First-principles data

Cu$_6$TaVTe$_8$ (P$\bar{4}$m2) (biaxially strained by +2% in the (110) plane) was studied in MS2, where its calculated E$_g$ (direct) equals 1.015 eV.